DFT results

Q: What does r2SCAN meta-GGA give for C on Si's site next to Sn on Si's site in diamond cubic Si (Fd-3m) (charge 0, C3v symmetry, local vibrational mode: the highest of 2, 2-fold degenerate)?
A: The harmonic wavenumber is 632 cm-1, the harmonic wavenumber (64-site cell, one k-point) is 628 cm-1 and the harmonic wavenumber (¹³C in place of ¹²C at the defect's C) is 612 cm-1.

Q: What does RPBE ΔSCF on r2SCAN+rVV10 geometries give for a Br atom (bonded to 3 Cu of the surface) of reacted HBr (split into Br (on Cu) and H (on Cu)) on adsorbate-free Cu(111) (1.14 nm⁻² coverage) (remark: not checked against measurements; other products may be lower)?
A: The core-level Br 3d5/2 binding-energy shift (relative to Br bonded to H in gaseous HBr, after adding the adsorbate-free surface's work function) is -3.92 eV.

Q: What does r2SCAN on HSE06 geometries give for Al on Zn's site next to N on O's site in InGaZnO4 (P2/m) (Ga and Zn ordered in rows, charge +1, spin 1/2, on the O site with 2 Ga and 2 Zn at a mean 2.03 Å, about Cs symmetry, nucleus: O with 2 Ga at 1.89 to 2.17 Å and 2 Zn at 1.96 to 1.99 Å, 2.81 Å from the atom with the most spin, mean of 2 alike)?
A: The net spin on the atom (in its Voronoi cell) is 0.030 electrons.

Task: estimate the r2SCAN meta-GGA result for one impact of a neutral 15 eV Ar atom on bare monoclinic HfO2(-111) slab (incident along the normal, aimed at a point 0.1 Å from the highest Hf atom, on a line that passes 1.69 Å from O at the top and 0.10 Å from Hf 0.9 Å below the top, slab at 0 K, at the moment of the greatest force on the projectile) (remark: not checked against measurements; one trajectory, not a mean).
Answer: potential energy (relative to the slab at rest and the projectile far away) 12.52 eV

Q: What does DFT (PBEsol) give for the band of the bend of OH bonded to Si (mixed with the antisymmetric Si-O stretch of OH bonded to Si; the 3rd highest in wavenumber of 4 such; one mode per cell) at the reacting site before the step O-H* + HfCl4 → O-HfCl3* + HCl on a-SiO2 terminated by OH at an areal density of 4.1 nm⁻² (computational cell 1.5 nm² in area) (remark: not checked against measurements; one small patch, and a learned potential made the glass; rough, from few k-points)?
A: The infrared intensity (per cell, summed over both in-plane directions) is 120 km/mol.

Task: estimate the RPBE//rev-vdW-DF2 result for the reaction acac* + O* → CH3C(O)CHC(CH2)O* + OH* on Ru(10-11) (acac: acetylacetonate) (remark: not checked against measurements).
Answer: reaction energy (each species adsorbed separately) 0.08 eV

Task: estimate the r2SCAN+rVV10 result for the reaction [C6H3N3]H* + RuO4 → [C6H3N3]ORuO2(OH)* at a full inhibitor layer of benzotriazole (bound by benzotriazole + NH2* → C6H4N3* + NH3; 3.4 per nm²), less one molecule per cell, on a-Si3N4 with an areal density of 4.3 per nm² for NH2 and 4.3 per nm² for NH (1.16 nm² of surface per supercell) (remark: not checked against measurements; its edge-sharing tetrahedra may be unusually reactive; one patch of a glass that a learned potential made; the slab has a lower form).
Answer: transition-state energy (relative to the separated reactants) 0.38 eV, activation barrier (from the adsorbed state) 1.08 eV and reaction energy (from the separated reactants to the adsorbed products) -1.51 eV

Q: What does RPBE//rev-vdW-DF2 give for the CO* adlayer on HfSi(210) (Si termination, b < c < a) (slab area 1.07 × 10⁻¹⁴ cm² per cell) (remark: not checked against measurements; a forced packing, past saturation)?
A: The mean adsorption energy per adsorbate (negative if bound) (15.0 per nm²) is -0.01 eV.

Task: estimate the HSE06//r2SCAN+rVV10 result for the reaction O(surface) + 2 HCl(g) → 2 Cl(surface) + H2O(g) on initially bare C-type (bixbyite) Y2O3(111) after 2-for-1 substitution of Cl for O at 6.2 O sites per square nanometer (periodic surface cell, 1.94 nm² in area) (remark: not checked against measurements; a rebuilt layer, which a real surface needn't reach).
Answer: mean reaction energy (from zero up to this coverage) -1.97 eV and mean reaction energy (from 4.6 per nm² up to this coverage) -0.78 eV